Relaxed structures from a DFT study of an ordered monolayer of the carboxylic acid C9H18O2 (R-COOH → RCOO* + ½ H2, R = octyl) on bare RuAl(110)

They can include metastable forms, forms that only their symmetry keeps from distorting, and reference structures, such as a clean host or a free molecule. Many lattices were held, and may come from another functional. Learned potentials proposed many of the starting structures, and made any amorphous part.

A slab (12 Al, 18 C, 34 H, 4 O and 12 Ru atoms), relaxed in rev-vdW-DF2 with the first 12 atoms held:
80
Lattice="8.9303 0 0 0 4.2098 0 0 0 36" pbc="T T F"
Al 1.488 0 1
Al 4.465 0 1
Al 7.442 0 1
Ru 0 2.105 1
Ru 2.977 2.105 1
Ru 5.954 2.105 1
Ru 0 0 3.105
Ru 2.977 0 3.105
Ru 5.954 0 3.105
Al 1.488 2.105 3.105
Al 4.465 2.105 3.105
Al 7.442 2.105 3.105
Al 1.49 0.003 5.217
Al 4.475 0.002 5.189
Al 7.428 0.003 5.2
Ru 0.034 2.109 5.244
Ru 5.946 2.108 5.191
Ru 2.949 2.102 5.253
Al 7.418 2.11 7.212
Ru 8.854 0.007 7.322
Al 4.491 2.098 7.26
Ru 3.009 4.208 7.309
Ru 5.981 0.002 7.398
Al 1.478 2.098 7.555
O 8.568 0.072 9.416
O 1.649 2.178 9.428
O 3.107 3.901 9.412
O 6.292 0.073 9.492
C 7.45 0.104 10.033
C 2.494 2.954 9.999
H 3.781 1.996 11.331
C 2.885 2.645 11.424
C 7.535 0.21 11.54
H 1.507 1.014 11.712
H 7.699 1.278 11.781
H 8.465 3.91 11.84
H 6.032 2.9 11.893
H 3.226 3.572 11.91
H 5.475 0.329 12.22
C 1.818 1.928 12.246
H 0.914 2.561 12.306
C 6.346 3.868 12.326
H 3.184 0.936 13.601
C 2.299 1.601 13.658
C 6.721 3.684 13.798
H 7.614 3.028 13.852
H 0.878 0.015 14.065
H 2.656 2.527 14.15
H 7.042 0.444 14.224
H 5.262 2.141 14.22
C 1.233 0.95 14.539
H 0.348 1.615 14.594
C 5.626 3.082 14.676
H 4.753 3.764 14.707
H 2.605 4.183 15.895
C 1.73 0.652 15.953
H 6.994 2.129 16.046
C 6.117 2.806 16.097
H 2.105 1.586 16.412
H 0.286 3.311 16.407
H 6.495 3.747 16.543
H 4.672 1.264 16.571
C 0.675 0.031 16.866
H 8.736 0.715 16.943
C 5.07 2.193 17.024
H 4.206 2.881 17.112
H 2.062 3.239 18.18
H 6.476 1.19 18.315
C 1.205 3.934 18.267
C 5.62 1.884 18.417
H 1.611 0.65 18.713
H 8.659 2.41 18.77
H 4.157 0.356 18.948
H 6.034 2.81 18.857
C 0.154 3.332 19.197
C 4.585 1.282 19.364
H 8.251 4.035 19.362
H 3.751 1.983 19.539
H 0.578 3.081 20.182
H 5.025 1.039 20.343

A slab (12 Al, 18 C, 34 H, 4 O and 12 Ru atoms), relaxed in rev-vdW-DF2 with the first 12 atoms held:
80
Lattice="-5.9535 4.2098 0 -2.9768 -4.2098 0 0 0 36" pbc="T T F"
Ru -2.977 -2.105 1
Al -7.442 0 1
Al -4.465 0 1
Al -1.488 0 1
Ru -5.954 2.105 1
Ru -2.977 2.105 1
Al -4.465 -2.105 3.105
Al -1.488 -2.105 3.105
Ru -5.954 0 3.105
Ru -2.977 0 3.105
Ru 0 0 3.105
Al -4.465 2.105 3.105
Ru -5.953 -2.103 5.19
Al -7.426 -0.001 5.203
Al -4.472 0.002 5.197
Al -1.498 0.011 5.197
Ru -5.986 2.109 5.25
Ru -2.943 -2.103 5.268
Al -4.448 2.163 7.245
Al -4.488 -2.158 7.268
Ru -3.054 0.01 7.334
Ru -0.018 -0.003 7.303
Ru -5.882 -0.011 7.359
Al -7.452 2.077 7.593
O -3.32 0.173 9.434
O -6.018 4.061 9.409
O -5.579 -0.093 9.465
O -7.347 2.236 9.462
C -4.442 0.03 10.032
C -6.67 3.165 10.03
C -4.401 -0.022 11.544
C -6.616 3.146 11.537
H -7.741 0.029 11.715
H -2.539 1.06 11.725
H -3.989 -1.013 11.817
H -6.245 2.146 11.827
H -3.217 -3.187 11.916
H -1.704 -1.035 11.903
H -5.435 0.003 11.924
H -3.966 2.069 11.925
C -8.747 0.034 12.173
C -3.545 1.079 12.178
C -8.658 -0.135 13.689
C -3.451 0.915 13.694
H -4.566 -2.221 13.942
H -3.035 -0.087 13.924
H -6.796 0.94 13.946
H -5.267 3.075 13.919
H -0.745 -0.136 14.125
H -4.468 0.915 14.133
H -2.28 -2.277 14.186
H -6.002 -1.228 14.184
C -5.579 -2.23 14.386
C -7.812 0.927 14.388
C -5.47 -2.445 15.895
C -7.706 0.711 15.897
H -7.288 -0.294 16.091
H -2.074 0.757 16.088
H -3.609 -1.373 16.157
H -5.842 1.782 16.156
H -2.766 -3.511 16.339
H -3.508 1.749 16.339
H -1.323 -1.442 16.43
H -5.044 -0.392 16.435
C -4.618 -1.398 16.609
C -6.853 1.76 16.61
C -4.493 -1.647 18.113
C -6.725 1.521 18.115
H -4.063 -2.653 18.276
H -6.301 0.516 18.286
H -2.634 -0.541 18.386
H -4.852 2.61 18.377
H -5.501 -1.68 18.566
H -7.73 1.5 18.57
H -4.089 0.402 18.747
H -6.299 3.58 18.703
C -3.641 -0.6 18.828
C -5.865 2.572 18.812
H -3.524 -0.83 19.899
H -5.761 2.368 19.89

A slab (12 Al, 18 C, 34 H, 4 O and 12 Ru atoms), relaxed in rev-vdW-DF2 with the first 12 atoms held:
80
Lattice="8.9303 0 0 0 4.2098 0 0 0 36" pbc="T T F"
Al 1.488 0 1
Al 4.465 0 1
Al 7.442 0 1
Ru 0 2.105 1
Ru 2.977 2.105 1
Ru 5.954 2.105 1
Ru 0 0 3.105
Ru 2.977 0 3.105
Ru 5.954 0 3.105
Al 1.488 2.105 3.105
Al 4.465 2.105 3.105
Al 7.442 2.105 3.105
Al 1.49 0.003 5.216
Al 4.475 0.002 5.189
Al 7.427 0.003 5.2
Ru 0.034 2.109 5.244
Ru 5.945 2.108 5.19
Ru 2.948 2.102 5.254
Al 7.417 2.11 7.213
Ru 8.854 0.007 7.321
Al 4.489 2.097 7.26
Ru 3.006 4.208 7.307
Ru 5.981 0 7.398
Al 1.478 2.097 7.561
O 8.569 0.074 9.412
O 1.652 2.18 9.436
O 3.109 3.904 9.406
O 6.293 0.079 9.492
C 7.452 0.114 10.031
C 2.497 2.96 10.001
H 3.787 2.013 11.34
C 2.893 2.666 11.427
C 7.543 0.242 11.536
H 1.51 1.045 11.744
H 7.705 1.315 11.759
H 8.476 3.951 11.84
H 6.042 2.937 11.921
H 3.241 3.599 11.899
H 5.488 0.371 12.234
C 1.828 1.963 12.264
H 0.928 2.602 12.325
C 6.36 3.91 12.339
H 3.201 0.978 13.617
C 2.321 1.65 13.676
C 6.75 3.742 13.809
H 7.641 3.085 13.86
H 0.894 0.078 14.117
H 7.079 0.506 14.22
H 2.689 2.579 14.153
H 5.283 2.215 14.261
C 1.261 1.016 14.576
H 0.382 1.689 14.634
C 5.664 3.154 14.707
H 4.799 3.845 14.752
H 2.644 0.046 15.923
C 1.775 0.731 15.986
H 7.042 2.186 16.056
C 6.178 2.877 16.12
H 2.165 1.669 16.427
H 0.323 3.41 16.48
H 4.729 1.351 16.636
H 6.577 3.814 16.555
C 0.731 0.129 16.924
H 8.802 0.824 17.013
C 5.138 2.284 17.07
H 4.28 2.979 17.158
H 2.136 3.334 18.216
C 1.287 4.037 18.316
H 6.554 1.295 18.362
C 5.702 1.994 18.461
H 1.711 0.753 18.747
H 8.736 2.533 18.861
H 6.124 2.925 18.883
H 4.243 0.477 19.034
C 0.251 3.453 19.273
C 4.674 1.412 19.428
H 8.359 4.166 19.453
H 3.841 2.116 19.594
H 0.694 3.203 20.25
H 5.121 1.188 20.41

A slab (8 Al, 9 C, 17 H, 2 O and 8 Ru atoms), relaxed in rev-vdW-DF2 with the first 8 atoms held:
44
Lattice="-2.9768 4.2098 0 -2.9768 -4.2098 0 0 0 36" pbc="T T F"
Ru -2.977 -2.105 1
Al -4.465 0 1
Al -1.488 0 1
Ru -2.977 2.105 1
Al -1.488 -2.105 3.105
Ru -2.977 0 3.105
Ru 0 0 3.105
Al -1.488 2.105 3.105
Ru -2.977 -2.114 5.215
Al -4.455 -0.002 5.226
Al -1.501 -0.002 5.226
Ru -2.978 2.111 5.214
Al -4.466 -2.027 7.281
Al -4.464 2.034 7.288
Ru -2.908 0 7.402
Ru -0.068 0.002 7.365
O -2.607 0.035 9.502
O -0.331 0.058 9.451
C -1.457 0.096 10.06
H -4.262 -1.759 11.191
C -1.394 0.301 11.551
H -0.37 0.064 11.87
C -1.727 1.758 11.933
H -2.821 1.908 11.885
H -2.09 -0.393 12.053
H -4.215 0.027 13.043
H -3.061 -2.243 13.308
C -4.162 -2.12 13.325
C -4.497 -0.714 13.819
H -2.615 3.594 13.949
H -1.557 1.347 14.058
H -3.855 1.785 14.882
H -2.703 -0.457 14.998
C -3.798 -0.364 15.132
C -4.128 1.035 15.65
H -2.246 -3.081 15.785
H -4.069 -1.112 15.902
H -0.522 -0.666 16.735
H -2.333 1.281 16.827
C -3.426 1.375 16.965
C -3.765 2.773 17.478
H -1.868 -1.34 17.678
H -3.701 0.623 17.727
H -3.228 3.008 18.411

A slab (8 Al, 9 C, 17 H, 2 O and 8 Ru atoms), relaxed in rev-vdW-DF2 with the first 8 atoms held:
44
Lattice="5.9535 0 0 0 4.2098 0 0 0 36" pbc="T T F"
Al 1.488 0 1
Al 4.465 0 1
Ru 0 2.105 1
Ru 2.977 2.105 1
Ru 0 0 3.105
Ru 2.977 0 3.105
Al 1.488 2.105 3.105
Al 4.465 2.105 3.105
Ru 0.023 2.103 5.227
Ru 2.954 2.101 5.239
Al 1.503 4.205 5.198
Al 4.456 4.205 5.168
Ru 5.932 4.192 7.219
Al 4.456 2.106 7.301
Ru 2.982 4.198 7.329
Al 1.469 2.102 7.548
O 2.867 0.125 9.447
O 1.302 1.756 9.425
C 2.028 0.878 10.034
H 0.138 3.571 11.158
C 1.82 0.69 11.512
H 5.625 1.013 11.592
C 0.391 0.207 11.825
H 2.558 4.164 11.865
H 2.012 1.647 12.03
H 4.437 2.789 12.976
C 0.263 3.981 13.285
H 0.957 3.139 13.474
H 4.12 0.217 13.568
C 4.801 3.562 13.682
H 0.601 0.591 13.95
H 2.904 1.866 14.836
C 4.71 3.027 15.112
H 5.379 2.153 15.218
H 2.621 3.507 15.428
C 3.294 2.634 15.534
H 5.1 3.792 15.813
H 1.398 0.917 16.678
C 3.21 2.099 16.964
H 3.897 1.239 17.069
H 1.104 2.54 17.34
C 1.796 1.682 17.367
H 3.583 2.871 17.663
H 1.769 1.26 18.384

A slab (8 Al, 9 C, 17 H, 2 O and 8 Ru atoms), relaxed in rev-vdW-DF2 with the first 8 atoms held:
44
Lattice="-2.9768 4.2098 0 -2.9768 -4.2098 0 0 0 36" pbc="T T F"
Ru -2.977 -2.105 1
Al -4.465 0 1
Al -1.488 0 1
Ru -2.977 2.105 1
Al -1.488 -2.105 3.105
Ru -2.977 0 3.105
Ru 0 0 3.105
Al -1.488 2.105 3.105
Ru -2.95 -2.114 5.231
Al -4.458 -0.017 5.188
Al -1.505 0.007 5.19
Ru -3.004 2.099 5.243
Ru -2.991 -4.135 7.237
Al -4.456 -2.057 7.286
Ru -2.95 -0.005 7.334
Al -4.426 2.085 7.514
O -3.765 2.888 9.17
O -2.557 0.062 9.464
C -1.436 -0.398 9.834
H -3.923 -1.993 10.651
H -5.636 0.03 10.924
C -0.771 0.107 11.087
C -1.167 1.526 11.487
H -2.259 1.581 11.644
H -1.006 -0.606 11.903
H -3.532 -0.108 12.396
H -2.307 -2.311 12.564
C -3.398 -2.24 12.745
C -3.744 -0.828 13.211
H -4.833 -0.758 13.399
H -3.606 -2.953 13.567
H -3.084 1.72 14.197
H -1.898 -0.497 14.292
C -2.988 -0.425 14.476
C -3.325 0.976 14.982
H -4.417 1.056 15.146
H -3.202 -1.161 15.275
H -2.695 3.506 16.01
H -1.503 1.256 16.111
C -2.593 1.343 16.273
C -2.932 2.746 16.774
H -1.029 -1.374 17.004
H -2.843 0.6 17.053
H -2.37 3.002 17.686

A slab (20 Al, 18 C, 34 H, 4 O and 20 Ru atoms), relaxed in rev-vdW-DF2 with the first 20 atoms held:
96
Lattice="-8.9303 8.4196 0 -2.9768 -4.2098 0 0 0 36" pbc="T T F"
Ru -2.977 -2.105 1
Al -4.465 0 1
Al -1.488 0 1
Ru -8.93 2.105 1
Ru -5.954 2.105 1
Ru -2.977 2.105 1
Al -10.419 4.21 1
Al -7.442 4.21 1
Al -4.465 4.21 1
Ru -8.93 6.315 1
Al -4.465 -2.105 3.105
Al -1.488 -2.105 3.105
Ru -5.954 0 3.105
Ru -2.977 0 3.105
Ru 0 0 3.105
Al -7.442 2.105 3.105
Al -4.465 2.105 3.105
Ru -8.93 4.21 3.105
Ru -5.954 4.21 3.105
Al -7.442 6.315 3.105
Ru -2.965 -2.096 5.208
Al -4.436 0.001 5.2
Al -1.469 0.015 5.241
Ru -8.947 2.107 5.202
Ru -5.94 2.075 5.242
Ru -2.985 2.116 5.242
Al -10.434 4.212 5.197
Al -7.435 4.208 5.195
Al -4.496 4.207 5.206
Ru -8.928 6.323 5.212
Al -4.425 -2.059 7.289
Ru -5.976 -0.018 7.28
Al -7.482 2.123 7.275
Ru -8.952 4.197 7.273
Ru -5.974 4.251 7.325
Al -10.418 6.273 7.283
Al -7.461 6.303 7.348
Ru -2.916 0.025 7.37
Ru -0.02 0 7.447
Al -4.494 2.056 7.453
O -5.136 2.872 9.093
O -6.305 -0.012 9.419
O -0.411 -0.097 9.528
O -2.684 -0.02 9.472
C -4.48 3.802 9.759
C -1.568 -0.182 10.071
H -7.791 2.205 10.325
H -6.272 4.273 10.752
C -5.192 4.377 10.951
C -7.819 1.624 11.267
H -1.737 -1.718 11.479
C -1.619 -0.616 11.519
H -6.803 1.686 11.697
H -2.482 2.079 11.746
H -6.864 6.439 11.706
H -3.7 -0.102 11.777
H -4.982 3.728 11.822
H -8.427 4.319 11.806
H -0.636 -0.419 11.977
C -8.855 2.231 12.214
C -2.753 0.005 12.334
C -2.507 1.474 12.675
C -8.536 3.65 12.682
H -10.552 4.336 13.049
H -4.481 -2.632 13.135
H -8.97 1.578 13.101
H -6.143 -0.087 13.212
H -4.556 1.982 13.156
H -7.556 3.656 13.199
H -2.864 -0.566 13.273
H -8.999 6.28 13.503
C -3.558 2.033 13.635
C -9.61 4.207 13.618
C -6.254 -0.747 14.094
C -9.237 5.531 14.28
H -9.832 3.461 14.404
H -3.622 1.375 14.524
H -5.341 3.977 14.518
H -2.355 -2.292 14.627
H -5.276 -0.718 14.611
H -6.967 1.894 14.557
H -8.307 5.396 14.867
H -0.916 -0.231 14.978
C -4.354 4.028 15.022
C -10.337 6.073 15.195
C -7.062 1.259 15.457
C -1.078 -0.973 15.778
H -9.137 1.769 15.897
H -4.443 3.383 15.918
H -6.081 1.309 15.965
H -10.519 5.353 16.013
H -1.888 -0.598 16.424
C -8.144 1.823 16.376
H -9.088 7.409 16.383
H -7.953 2.878 16.631
H -8.202 1.252 17.317

A slab (20 Al, 18 C, 34 H, 4 O and 20 Ru atoms), relaxed in rev-vdW-DF2 with the first 20 atoms held:
96
Lattice="2.9768 8.4196 0 -5.9535 4.2098 0 0 0 36" pbc="T T F"
Ru -2.977 2.105 1
Ru 0 2.105 1
Al -4.465 4.21 1
Al -1.488 4.21 1
Al 1.488 4.21 1
Ru -2.977 6.315 1
Ru 0 6.315 1
Al -1.488 8.42 1
Al 1.488 8.42 1
Ru -2.977 10.524 1
Ru 0 0 3.105
Al -1.488 2.105 3.105
Ru -2.977 4.21 3.105
Ru 0 4.21 3.105
Al -4.465 6.315 3.105
Al -1.488 6.315 3.105
Al 1.488 6.315 3.105
Ru -2.977 8.42 3.105
Ru 0 8.42 3.105
Al -1.488 10.524 3.105
Ru 0.025 2.095 5.229
Al -4.475 4.205 5.206
Al -1.483 4.205 5.152
Al 1.486 4.213 5.155
Ru -0.024 6.323 5.227
Al -1.48 8.424 5.206
Al 1.485 8.42 5.224
Ru -2.982 10.534 5.195
Ru 0.006 10.517 5.198
Ru -2.979 6.312 5.311
Ru -2.899 4.136 7.238
Ru 0.001 4.199 7.235
Ru -3.048 8.49 7.241
Al -1.455 2.052 7.295
Al 1.454 6.365 7.285
Al -1.493 10.529 7.309
Ru -0.038 8.477 7.376
Ru -2.95 12.582 7.367
Al -4.461 6.286 7.509
Al -1.48 6.342 7.481
O -4.419 6.13 9.402
O -1.411 6.388 9.372
O -5.811 4.352 9.473
O -0.156 8.262 9.486
C -5.035 5.185 10.034
C -0.832 7.338 10.031
H -2.719 4.302 10.973
H -3.898 2.993 11.179
C -4.716 4.983 11.487
H 1.676 6.397 11.542
C -1.017 7.334 11.523
C -3.564 3.96 11.6
H -0.572 5.216 11.589
H -2.11 7.326 11.691
H -4.409 5.944 11.932
H -0.608 8.27 11.934
H -5.609 4.61 12.013
C -0.383 6.112 12.206
H -1.108 3.113 12.526
C 1.113 6.256 12.486
H -4.301 8.371 12.592
H -2.239 1.801 12.865
C -3.104 3.781 13.044
H -2.184 9.658 13.039
H 1.279 7.173 13.086
C -1.932 2.811 13.201
H -0.898 5.943 13.168
C 1.651 5.048 13.257
H -2.814 4.767 13.455
H -3.952 3.435 13.664
C -2.909 9.458 13.85
H 0.95 4.808 14.08
H -2.499 7.343 14.074
H 0.59 2.079 14.183
H -0.325 8.591 14.393
H -0.548 0.766 14.51
H -2.915 10.366 14.486
C -1.416 2.746 14.639
C -2.441 8.265 14.685
C -0.249 1.781 14.839
H -1.105 3.761 14.957
C -1.022 8.421 15.234
H -2.247 2.464 15.314
H -0.571 6.296 15.455
H -3.145 8.111 15.526
H -3.664 5.3 15.863
H -0.976 9.335 15.855
C -0.552 7.221 16.056
H -4.784 3.955 16.168
C 0.243 1.718 16.286
H 0.478 7.359 16.423
C -4.525 4.983 16.474
H 0.523 2.736 16.616
H -0.593 1.405 16.94
H -1.203 7.058 16.931
H -4.196 4.946 17.524

A slab (20 Al, 18 C, 34 H, 4 O and 20 Ru atoms), relaxed in rev-vdW-DF2 with the first 20 atoms held:
96
Lattice="2.9768 8.4196 0 -5.9535 4.2098 0 0 0 36" pbc="T T F"
Ru -2.977 2.105 1
Ru 0 2.105 1
Al -4.465 4.21 1
Al -1.488 4.21 1
Al 1.488 4.21 1
Ru -2.977 6.315 1
Ru 0 6.315 1
Al -1.488 8.42 1
Al 1.488 8.42 1
Ru -2.977 10.524 1
Ru 0 0 3.105
Al -1.488 2.105 3.105
Ru -2.977 4.21 3.105
Ru 0 4.21 3.105
Al -4.465 6.315 3.105
Al -1.488 6.315 3.105
Al 1.488 6.315 3.105
Ru -2.977 8.42 3.105
Ru 0 8.42 3.105
Al -1.488 10.524 3.105
Ru -0.001 2.106 5.203
Al -4.494 4.217 5.221
Al -1.46 4.198 5.234
Al 1.477 4.207 5.199
Ru -2.955 6.289 5.234
Ru -0.017 6.322 5.233
Al -1.505 8.406 5.165
Al 1.505 8.422 5.171
Ru -2.95 10.525 5.206
Ru -0.026 10.515 5.243
Al 1.533 6.327 7.241
Ru -0.011 8.452 7.227
Al -1.473 2.162 7.3
Ru -3.007 4.252 7.257
Al -4.465 6.338 7.289
Ru -2.939 8.44 7.25
Ru -0.065 0.062 7.384
Ru 0.054 4.191 7.422
Al -1.479 6.289 7.483
Al -1.517 10.555 7.457
O -3.865 2.821 9.167
O -1.109 6.559 9.337
O -5.648 4.173 9.492
O 0.209 4.739 9.494
C -4.522 3.723 9.855
C -0.225 5.842 9.952
H -3.688 6.272 10.328
H 0.723 8.365 10.357
H -2.811 3.984 11.08
C -3.877 4.26 11.103
C -4.06 5.776 11.245
H 1.444 6.046 11.227
C 0.399 6.401 11.206
H -5.135 6.017 11.313
C 0.337 7.926 11.297
H -0.715 8.255 11.381
H -1.537 2.032 11.713
H -3.064 8.323 11.678
H -4.322 3.741 11.975
H -0.089 5.936 12.085
H 2.212 8.148 12.341
H -2.237 6.044 12.364
C -3.304 6.321 12.451
C 1.155 8.449 12.474
C -1.898 1.544 12.64
C -3.415 7.834 12.609
H -4.48 8.114 12.717
H 0.018 10.263 12.749
H -2.392 10.385 13.114
H -0.884 4.09 13.168
H -3.665 5.829 13.376
H 0.818 7.965 13.412
H -0.035 1.782 13.711
H -1.554 8.079 13.682
C -1.101 2.049 13.841
C -2.619 8.351 13.807
C -2.731 9.856 14.027
C -1.219 3.552 14.077
H -2.283 3.822 14.214
H -3.795 10.133 14.158
H -4.721 4.004 14.579
H -0.243 6.122 14.653
H -2.956 7.825 14.721
H -1.436 1.513 14.751
H 0.651 3.787 15.135
H -0.862 10.089 15.087
C -1.927 10.35 15.23
C -0.415 4.039 15.283
C -0.563 5.539 15.533
C -2.066 11.853 15.466
H -1.614 5.805 15.735
H -3.115 12.127 15.665
H -2.255 9.8 16.132
H -0.737 3.479 16.18
H -4.437 3.773 16.32
H 0.041 5.873 16.392
